DFT results

An ordered monolayer of the phosphonic acid C2H7O3P (R-PO(OH)2 → RPO3H* + H*, R = ethyl, H* on a surface anion) on bare wurtzite ZnO(10-10) (2.39 molecules per nm², 2 per cell) was studied in r2SCAN+rVV10 on rev-vdW-DF2 geometries (remark: not checked against measurements; protons moved, so the layer isn't quite the equation's product), where its reaction energy per molecule (from the uncoated surface and the gas, negative if favourable) equals -3.74 eV.
An ordered monolayer of the thiol C11H25NS (R-SH → RS* + ½ H2, R = 11-aminoundecyl) on clean Mo(110) (4.77 molecules per nm², 1 per cell) was studied in BEEF-vdW on rev-vdW-DF2 geometries (remark: not checked against measurements), where its reaction energy per molecule (from the uncoated surface and the gas, negative if favourable) equals -2.89 eV and its work function of the uncoated surface equals 4.79 eV.
An ordered monolayer of the carboxylic acid C12H25NO2 (R-COOH → RCOO* + ½ H2, R = 11-aminoundecyl) on bare Ta(110) (3.72 molecules per nm², 2 per cell) was studied in rev-vdW-DF2 (remark: not checked against measurements; a carboxylate has bent over, and binds through its carbon too), where its reaction energy per molecule (from the uncoated surface and the gas, negative if favourable) equals -4.44 eV and its reaction energy per area (from the uncoated surface and the gas, negative if favourable) equals -16.5 eV/nm².
Within r2SCAN+rVV10 on rev-vdW-DF2 geometries, an ordered monolayer of the alcohol C4H10O (R-OH → RO* + H*, R = butyl, H* on a surface anion) on uncoated rutile-phase TiO2(110) (3.49 molecules per nm², 2 per cell) (remark: not checked against measurements; sensitive to the slab's thickness; protons moved, so the layer isn't quite the equation's product) is found to have a reaction energy per molecule (from the uncoated surface and the gas, negative if favourable) of -1.64 eV.